- W₃MoS₂Se₆ (Pm), +4.5% strain applied along the [010] axis: HSE06@PBE calculated direct band gap 1.655 eV
- ordered CdS₀.₇₅Se₀.₂₅ (Cm): GLLB-SC calculated direct band gap 1.942 eV
- CdSn₅Se₆ (Cmm2): r2SCAN (remark: doubtful: the gap is so narrow that the bands may be crossed or inverted) calculated direct band gap 0.358 eV
- K2ZnF2Cl2 (I4/mmm): PBE0@PBE calculated direct band gap 6.931 eV
- Rb₂GeS₃ (C2/m), -1% biaxial strain parallel to (100): PBEsol calculated direct band gap 2.239 eV
- rock-salt KBr (Fm-3m): r2SCAN calculated direct band gap 5.069 eV [experiment: band gap = 7.4 eV]
- SnGe₃SSe₃ (Pm), +1.5% strain applied along the [001] axis: HSE06@PBE calculated direct band gap 1.328 eV
- MgCu₂S₂ (P-4m2): PBE (remark: doubtful: the gap is so narrow that the bands may be crossed or inverted) calculated direct band gap 0.079 eV
- BaGeF₂I₂ (R-3m), lattice fixed to that of PbGeF₂I₂: rev-vdW-DF2 calculated direct band gap 1.239 eV
- MgSnO2 (P4/nmm): PBE0 calculated direct band gap 3.491 eV
- ZnCdSn2O6 (R3): LDA calculated direct band gap 1.419 eV
- Ga₂AlBAs₄ (Pm): HSE06@PBE calculated direct band gap 0.893 eV